formula, space group, case, functional, remark, surface energy [J m-2]
Ag₅CaLa₄, No. 123, "(110) surface, 5.2 Å thick film", BLYP, doubtful: it includes the strain energy of another functional's geometry, 0.66
Ba3Zn2P4, C2/m, "(010) surface, 6.5 Å film", r²SCAN, -, 0.79
Nb3W2Mo, P4mm, "(110) surface, 4.5 Å film", PET-OMAD-S (machine-learned potential), -, 2.70
Mo₂TaTi, No. 63, "(001) surface, 9.0 Å thick film", r2SCAN+SOC, -, 2.49
ordered In₀.₅Al₀.₅P, No. 122, "(110) surface, 4.0 Å thick film", WC, doubtful: it includes the strain energy of another functional's geometry, 0.73
Al₄Rh₅Zr, No. 123, "(101) surface, 8.7 Å thick film", SevenNet-0 (machine-learned potential), -, 2.21
Hf₂IrSi₂, No. 71, "(100) surface, 3.8 Å thick film", r2SCAN+SOC, doubtful: it includes the strain energy of another functional's geometry, 2.58
Co₃Si, No. 139, "(100) surface, 3.5 Å thick film", PBEsol+SOC, -, 2.75
Zr3Ti2Ag, P4/mmm, "(101) surface, 11.9 Å film", GGA-PBEsol, -, 1.83
Ag₂LaZn, No. 166, "(112̄0) surface, 9.1 Å thick film", PET-OMat-S (machine-learned potential), -, 0.77
GaIn₄Se₂Te₃, No. 160, "(010) surface, 4.2 Å thick film", PET-MAD-S 1.6 (machine-learned potential), -, 0.16
BaNiZnAs2, I-4m2, "(100) surface, 4.1 Å film", SevenNet-l3i5 (machine-learned potential), -, 0.43
CaGeZn, No. 189, "(101̄0) surface, 11.9 Å thick film", HISS, doubtful: it includes the strain energy of another functional's geometry, 1.12
Al₄CuNi₅, No. 123, "(110) surface, 8.1 Å thick film", SOGGA, doubtful: it includes the strain energy of another functional's geometry, 1.99
ordered Hf₀.₅Zr₀.₅B₂, No. 191, "(112̄0) surface, 6.3 Å thick film", GGA-PBEsol, -, 3.86
Cr2Al, P-3m1, "(10-10) surface, 14.1 Å film", MACE-MPA-0 (machine-learned potential), -, 2.80